compound	symmetry	system	theory	remark	result
orthorhombic Mo₃GeSi₅	Imm2	(110)-oriented surface, 12.2-Å-thick slab	DFT (PBEsol)	-	density of states within about 0.2 eV of the Fermi energy 0.343 states/eV per atom
rhombohedral SrMgPd₄Sn₂	R3̄m	(112̄0)-oriented surface, 11.3-Å-thick slab	HSE06 hybrid DFT	doubtful	density of states within about 0.2 eV of the Fermi energy 0.365 states/eV per atom
orthorhombic Ba₂GaSe	Cmcm	-	TASK	-	density of states within about 0.2 eV of the Fermi energy 0.456 states/eV per atom
hexagonal Y₃RuAl₃Sn₂	P6̄2m	(101̄0)-oriented surface, 12.4-Å-thick slab	HSE06 hybrid DFT	-	density of states within about 0.2 eV of the Fermi energy 0.271 states/eV per atom
tetragonal La₂ScTe₂S₂	I4/mmm	(100)-oriented surface, 7.2-Å-thick slab	DFT-LDA	-	density of states within about 0.2 eV of the Fermi energy 0.497 states/eV per atom
orthorhombic Sc₂SiSe	Cmcm	-	mBEEF	-	density of states within about 0.2 eV of the Fermi energy 0.448 states/eV per atom
Zr4Zn2S	C2/m	(010) surface, 9.4 Å film	HSE06 hybrid DFT	-	density of states within about 0.2 eV of the Fermi energy 0.680 states/eV per atom
Hf2Zr2NbN5	I4mm	(110) surface, 6.7 Å film	r²SCAN+SOC	-	density of states within about 0.2 eV of the Fermi energy 0.279 states/eV per atom
La3Pd3Ge	Imm2	(010) surface, 6.5 Å film	r2SCAN meta-GGA	-	density of states within about 0.2 eV of the Fermi energy 0.644 states/eV per atom
Ag	Fm-3m	(311) surface, 12.2 Å film	SCC-DFTB (tight binding)	-	density of states within about 0.2 eV of the Fermi energy 0.328 states/eV per atom
tetragonal SrCa₂Zn₂	I4/mmm	(100)-oriented surface, 4.9-Å-thick slab	TM	-	density of states within about 0.2 eV of the Fermi energy 0.749 states/eV per atom
sodium titanium disulfide	-	(112̄0)-cut slab, ~10 Å thick, outermost Na replaced by K	DFT-LDA	-	density of states within about 0.2 eV of the Fermi energy 0.420 states/eV per atom
hexagonal SrIrZn₂	P6₃/mmc	(101̄0)-oriented surface, 3.7-Å-thick slab	HSE06 hybrid DFT	doubtful	density of states within about 0.2 eV of the Fermi energy 0.244 states/eV per atom
monoclinic PdAu₃Sn₆	P2₁/c	(001)-oriented surface, 14.4-Å-thick slab	BEEF-vdW	-	density of states within about 0.2 eV of the Fermi energy 0.423 states/eV per atom
B2 ScZn	Pm3̄m	-	DFT (PBEsol)	-	density of states within about 0.2 eV of the Fermi energy 0.970 states/eV per atom; mean carrier speed at the Fermi energy 3.388 10⁵ m/s
tetragonal Ta₂Co	I4/mcm	(100)-oriented surface, 9.1-Å-thick slab	r²SCAN+rVV10	-	density of states within about 0.2 eV of the Fermi energy 0.993 states/eV per atom
tetragonal Ta₈Mo	I4/mmm	(101)-oriented surface, 12.3-Å-thick slab	HSE06 hybrid DFT	doubtful	density of states within about 0.2 eV of the Fermi energy 0.774 states/eV per atom
cubic ScRu₂Bi	Fm3̄m	(110)-oriented surface, 4.5-Å-thick slab	DFT-LDA	-	density of states within about 0.2 eV of the Fermi energy 0.997 states/eV per atom
Hf6ZrTi2	P6/mmm	(10-10) surface, 16.8 Å film	HSE06 hybrid DFT	-	density of states within about 0.2 eV of the Fermi energy 0.724 states/eV per atom
Ce2Pd2Pb	P4/mbm	(100) surface, 7.8 Å film	r2SCAN meta-GGA	-	density of states within about 0.2 eV of the Fermi energy 3.291 states/eV per atom
orthorhombic CoPt₂Ni	Pmm2	-	r2SCAN meta-GGA	-	density of states within about 0.2 eV of the Fermi energy 0.889 states/eV per atom; mean carrier speed at the Fermi energy 3.567 10⁵ m/s; spin polarisation near the Fermi level -68.34 %; largest on-site spin moment 2.192 μB
hexagonal Ni₃InBi	P6̄m2	(112̄0)-oriented surface, 4.3-Å-thick slab	r2SCAN meta-GGA	-	density of states within about 0.2 eV of the Fermi energy 0.835 states/eV per atom
cubic Ti₆Sn₂O	Fm3̄m	(111)-oriented surface, 19.1-Å-thick slab	HSE06 hybrid DFT	-	density of states within about 0.2 eV of the Fermi energy 0.771 states/eV per atom
tetragonal MgSc₃Pd₂	P4/mmm	-	r2SCAN meta-GGA	-	density of states within about 0.2 eV of the Fermi energy 0.713 states/eV per atom
orthorhombic Co₂Ni₃As₂	Ibam	(110)-oriented surface, 10.0-Å-thick slab	DFT-LDA	-	density of states within about 0.2 eV of the Fermi energy 1.022 states/eV per atom
cubic niobium monoxide	Pm3̄m	(110)-oriented surface, 6.9-Å-thick slab	r2SCAN meta-GGA	-	density of states within about 0.2 eV of the Fermi energy 0.691 states/eV per atom
monoclinic V₂CrS₆	C2/m	freestanding sheet, 1-layer slab	r2SCAN meta-GGA	-	density of states within about 0.2 eV of the Fermi energy 0.444 states/eV per atom; spin polarisation near the Fermi level 85.66 %; largest on-site spin moment 2.595 μB
monoclinic Sr₂N₂F	C2/c	(010)-oriented surface, 6.3-Å-thick slab	r2SCAN meta-GGA	-	density of states within about 0.2 eV of the Fermi energy 0.558 states/eV per atom
NiAl₂	-	(100)-cut slab, thickness ≈ 8 Å, indexed as {100} in the underlying tetragonal cell, Ga substituted for the outermost Al	HLE17	doubtful	density of states within about 0.2 eV of the Fermi energy 0.387 states/eV per atom
Ti₂Pd	-	(101)-cut slab, around 12 Å in thickness	WC	-	density of states within about 0.2 eV of the Fermi energy 0.990 states/eV per atom
trigonal Ni₂AuSn₂	P3m1	(112̄0)-oriented surface, 4.3-Å-thick slab	r²SCAN+rVV10	-	density of states within about 0.2 eV of the Fermi energy 0.699 states/eV per atom
tetragonal MnFeAl	P4/nmm	(110)-oriented surface, 7.9-Å-thick slab	r2SCAN meta-GGA	doubtful: the cell isn't fully relaxed	density of states within about 0.2 eV of the Fermi energy 0.529 states/eV per atom; spin polarisation near the Fermi level -29.08 %; largest on-site spin moment 3.780 μB